{"formula": "monoclinic hafnium oxide", "case": "H_i–N_i complex, net spin 0 μB at charge 0 and 1 μB at charge -1", "xc": "DD-r2SCAN", "remark": "a lower electronic state was found; one charge is never the lowest (negative U); the host also self-traps holes; such values missed their lab check", "vertical emission energy for radiative capture of a hole by the defect in charge state -1 [eV]": 1.17}
{"formula": "diamond cubic Si", "sg": "Fd-3m", "case": "interstitial Os, net spin 1 μB at charge +1 and 2 μB at charge 0", "xc": "DD-r2SCAN", "remark": "such values missed their lab check", "vertical emission energy for radiative capture of an electron by the defect in charge state +1 [eV]": 0.83, "vertical photoionization energy for electron emission from charge state 0 [eV]": 0.87, "vertical emission energy for radiative capture of a hole by the defect in charge state 0 [eV]": 0.27, "E_opt (vertical), hole photoionization to the valence band from charge +1 [eV]": 0.32}
{"formula": "β-silicon nitride", "sg": "P63/m, no. 176", "case": "point defect C_i, net spin 0 μB at charge +2 and 1 μB at charge +1", "xc": "HISS", "remark": "such values missed their lab check", "vertical emission energy for radiative capture of an electron by the defect in charge state +2 [eV]": 3.63, "vertical photoionization energy for electron emission from charge state +1 [eV]": 6.44, "vertical emission energy for radiative capture of a hole by the defect in charge state +1 [eV]": 0.19, "E_opt (vertical), hole photoionization to the valence band from charge +2 [eV]": 3.00}